Simulation summary

RhCuBe$_{2}$ (space group Fm$\bar{3}$m) / PBEsol / calculated VBM–CBM gap: 0.00 eV